First-principles data

* PtTa2S6 (C2/m, #12), nanosheet, 1L: SCAN+rVV10 (remark: doubtful: it includes the strain energy of another functional's geometry) formation energy from the elements -0.95 eV per atom
* Tl2RuCl2Br4 (C2/m), (001) surface, 11.6 Å film: PBEsol magnetic moment 0.22 μB/atom
* Ag3CuIn3 (P63/mmc, #194): PBEsol (remark: without LO-TO splitting) maximum zone-center phonon frequency (no LO-TO splitting) 182 cm-1
* YRuPdSi2 (I-4m2, #119), Zn at the Si position (Zn_Si), site fraction 1/10: r2SCAN electronic DOS in a window of about ±0.4 eV centered on the Fermi energy 0.411 states/eV per atom
* Sc4Pt2Ag (R-3m, #166), (0001) face, t_film = 22.2 Å: PBEsol electronic DOS in a window of about ±0.2 eV centered on the Fermi energy 0.811 states/eV per atom
* RuPtZnAl (F-43m, #216), neutral Al vacancy defect (Vac_Al), relative to the pure elements, supercell of 32 atoms: PBEsol (remark: doubtful) formation energy 4.15 eV
* CsNaC2 (Pbcm, #57), neutral Na vacancy defect (Vac_Na), simulation box of 32 atoms: r2SCAN mean radial shift ⟨Δr⟩ of the defect's first neighbours (negative if inward) 0.200 Å, max. displacement of host atoms 0.326 Å
* Na2LiIrCl6 (R3, #146), Hg at the Na position (Hg_Na) (site 1 of 2), site fraction 1/8: r2SCAN a-axis lattice constant 6.463 Å, c 20.22 Å, average distance from the dopant site to its 6 nearest neighbors 2.959 Å, atomic volume change ΔΩ/Ω_0 2.861 %
* TaNiTe2 (Pmna, #53): r2SCAN+D3(BJ) formation energy from the elements -0.41 eV per atom
* Ge2SiC (Pm, #6), P at the Si position (P_Si) (next to 3 C), site fraction 1/6: SG4 (remark: doubtful: it includes the strain energy of another functional's geometry) substitution energy 1.59 eV
* 5H-CaAlSi (P-6m2), Ti substituting for Ca (site 3 of 3), 1 in 15: HSE06 electronic DOS in a window of about ±0.4 eV centered on the Fermi energy 0.269 states/eV per atom
* MgCuP (P4/nmm): r2SCAN formation energy from the elements -0.49 eV per atom
* Bi4Sb2SeTe8 (P3m1, #156), neutral Sb interstitial (Sb_i), relative to the pure elements, supercell of 45 atoms: LDA (remark: doubtful: it includes the strain energy of another functional's geometry) formation energy 1.31 eV
* Sc2AsPS8 (P1): rev-vdW-DF2 electron effective mass 0.82 m₀
* Zr4GeP2 (P21/m, #11): MS-PBEl electronic DOS in a window of about ±0.4 eV centered on the Fermi energy 0.465 states/eV per atom
* Sr4NiPt11Ga16 (I4mm, #107): r2SCAN electronic DOS in a window of about ±0.4 eV centered on the Fermi energy 0.400 states/eV per atom